GGA-PBEsol run on rhombohedral Cr1 Cs1 Se2 (R-3m, No. 166) finished: mean electron mass = 0.51 m_e
TM run on orthorhombic ordered Mg0.5Zn0.5VO3 (Amm2, No. 38) (remark: doubtful) finished: mean electron mass = 2.17 m_e
HSE12 run on Ag2N2C2SO (Pm) finished: mean electron mass = 0.69 m_e
GGA-PBEsol run on K2Mg2CuAgSe4 (P-1) finished: mean electron mass = 0.35 m_e
GGA-PBEsol run on tetragonal GeSe2 (germanium diselenide) (P41212, No. 92) finished: mean electron mass = 0.56 m_e
SG4 run on Ge2STe (Pmc21) (remark: doubtful: the result may have an error that comes from the set-up or the analysis) finished: mean electron mass = 0.43 m_e
TASK run on ThOI2 (R3m) finished: mean electron mass = 0.85 m_e
GLLB-SC run on monoclinic Cl1 I2 Sc1 (C2/m, No. 12) (remark: doubtful) finished: mean electron mass = 2.09 m_e
rev-vdW-DF2 run on triclinic As1 S1 Si1 (P-1, No. 2), two-dimensional crystal, 2 monolayers finished: mean electron mass = 0.29 m_e
LDA run on Sb2S3 (P21/m), sheet, 3 layers finished: mean electron mass = 0.34 m_e
HISS run on InSe3 (P1) finished: mean electron mass = 0.30 m_e
GGA-PBEsol run on orthorhombic Al4 O10 Si1 Zr1 (Amm2, No. 38) (remark: doubtful) finished: mean electron mass = 2.58 m_e
HSE12s run on rhombohedral CdBr2 (cadmium(II) bromide) (R-3m, No. 166), two-dimensional crystal, 2 monolayers finished: mean electron mass = 0.32 m_e
r2SCAN+D3(BJ) run on tetragonal Mg3 Se4 Sn1 (I-42m, No. 121) (remark: doubtful) finished: mean electron mass = 0.58 m_e
GLLB-SC run on 1T-SnSSe, two-dimensional crystal, 2 monolayers finished: mean electron mass = 0.36 m_e
GGA-PBEsol run on tetragonal ordered Ba2.5Sr0.5Lu2O5Te (I4mm, No. 107) finished: mean electron mass = 0.46 m_e
vdW-DF-C09 run on tetragonal ordered Sr0.5Ca0.5O (I41/amd, No. 141) finished: mean electron mass = 0.52 m_e
r2SCAN+rVV10 run on triclinic ordered ZnSi0.5Ge0.5P1.5Sb0.5 (P1, No. 1) finished: mean electron mass = 0.38 m_e
r²SCAN run on Ga4NbVP2O16 (I-4) (remark: doubtful) finished: mean electron mass = 7.44 m_e
GGA-PBEsol run on monoclinic Ag2 Si1 Te3 (P21/c, No. 14) finished: mean electron mass = 0.50 m_e
WC run on orthorhombic Se2 Te1 Y2 (Immm, No. 71) finished: mean electron mass = 0.38 m_e
GGA-PBEsol run on KAuSeS (I4/m) finished: mean electron mass = 0.65 m_e
r²SCAN run on Cu2InAlSe4 (I-42m) finished: mean electron mass = 0.09 m_e
r²SCAN run on rhombohedral ZnCN2 (zinc cyanamide) (R-3m, No. 166) finished: mean electron mass = 0.67 m_e
HISS run on rhombohedral Bi2Te3 (bismuth(III) telluride) (R3m, No. 160) finished: mean electron mass = 0.12 m_e; vs experiment: Bi2Te3 (tetradymite, R-3m): electron mass 0.58 m_e (density-of-states)
GGA-PBEsol run on monoclinic ordered PbHf2.5Zr0.5O7 (Pm, No. 6) finished: mean electron mass = 0.82 m_e
GGA-PBEsol run on trigonal Ge2 K2 O7 Pb1 Sr1 (P3, No. 143) (remark: doubtful) finished: mean electron mass = 3.63 m_e
LDA run on triclinic H1 Li2 P1 S4 (P1, No. 1) finished: mean electron mass = 1.32 m_e
r²SCAN run on monoclinic Bi1 Mg1 N4 Sb1 Zn1 (Pc, No. 7) finished: mean electron mass = 0.66 m_e
GGA-PBEsol run on tetragonal Ag1 Al1 Cd2 Te4 (I-42m, No. 121) finished: mean electron mass = 0.08 m_e
rev-vdW-DF2 run on triclinic ordered Cd0.375Hg0.625O (P1, No. 1) finished: mean electron mass = 1.37 m_e
rVV10 run on trigonal I2 La2 Sn1 (P-3m1, No. 164), two-dimensional crystal, 1L (remark: doubtful: the gap is so narrow that the bands may be inverted) finished: mean electron mass = 0.22 m_e